gaseous Ru(NH2)3⁻, singlet, anion of: triamidoruthenium by PBE0-D3(BJ)//ωB97X-D3(BJ) => triplet energy relative to the singlet (without ZPE) 0.63 eV
gaseous RhCl2(NH2), name: amidodichlororhodium by r2SCAN-D4//ωB97X-D3(BJ) (remark: a ground state's spin is unsure) => triplet energy relative to the singlet (without ZPE) 0.01 eV